Calculated properties

compound  space group  case  theory  remark  result
(101) Hf$_{5}$Fe$_{4}$Cu surface  P4/mmm  9.1 Å thick film  SG4  -  density of states within about 0.2 eV of the Fermi level 0.802 states/eV per atom
YIrBi  P$\bar{6}$2m  -  GGA-PBEsol  -  density of states within about 0.2 eV of the Fermi level 0.519 states/eV per atom; shear modulus (Hill average) 50.27 GPa; Young's modulus (Hill average) 132.2 GPa; elastic constant C11 193.9 GPa; elastic constant C12 95.47 GPa; elastic constant C13 86.96 GPa
SrMnNiGe$_{2}$  I$\bar{4}$m2  -  HSE12s  -  density of states within about 0.2 eV of the Fermi level 0.345 states/eV per atom; spin polarisation near the Fermi level 20.13 %; largest spin moment on one atom 4.099 μB
(001) RuPt$_{2}$ surface  I4/mmm  17.5 Å thick film  WC  -  density of states within about 0.2 eV of the Fermi level 1.349 states/eV per atom
(10$\bar{1}$0) EuCdSn surface  P6$_{3}$mc  4.2 Å thick film  LDA+U+SOC  doubtful  density of states within about 0.2 eV of the Fermi level 0.700 states/eV per atom
(100) TaPt$_{2}$Ni surface  Pmmn  6.6 Å thick film  HSEsol+SOC  -  density of states within about 0.2 eV of the Fermi level 0.288 states/eV per atom
WPd5Cu4  P4/mmm  (110) surface, 7.9 Å film  SG4  -  density of states within about 0.2 eV of the Fermi level 0.776 states/eV per atom
(100) ZrCuGeAs surface  P4/nmm  3.7 Å thick film  optPBE-vdW  -  density of states within about 0.2 eV of the Fermi level 0.454 states/eV per atom
Pt$_{2}$SnBi  -  (001)-oriented film, ~15 Å thick ({10-10} of the parent hexagonal lattice), outermost Bi replaced by P  GGA-PBEsol  doubtful  density of states within about 0.2 eV of the Fermi level 0.578 states/eV per atom
(001) Pt$_{3}$Ag$_{2}$ surface  I4/mmm  10.1 Å thick film  GAM  -  density of states within about 0.2 eV of the Fermi level 1.213 states/eV per atom
Ti$_{5}$Cu  Cmmm  -  HSE12  -  density of states within about 0.2 eV of the Fermi level 0.622 states/eV per atom
Ti4C3Bi  R-3m  (11-20) surface, 7.9 Å film  HSE06  -  density of states within about 0.2 eV of the Fermi level 0.414 states/eV per atom
(100) LaPt$_{2}$B$_{2}$C surface  I4/mmm  5.8 Å thick film  r²SCAN+SOC  -  density of states within about 0.2 eV of the Fermi level 0.481 states/eV per atom
(101) Nb$_{4}$SiBi$_{2}$ surface  I4/mcm  11.1 Å thick film  GAM  -  density of states within about 0.2 eV of the Fermi level 0.785 states/eV per atom
(11$\bar{2}$0) Zr$_{2}$GaC surface  R$\bar{3}$m  4.9 Å thick film  r²SCAN  -  density of states within about 0.2 eV of the Fermi level 0.666 states/eV per atom
VMnAl$_{2}$  -  (110)-oriented film, thickness ~12 Å, Ga replacing the outermost Al atoms  r²SCAN  doubtful  density of states within about 0.2 eV of the Fermi level 0.328 states/eV per atom; spin polarisation near the Fermi level -4.77 %; largest spin moment on one atom 3.417 μB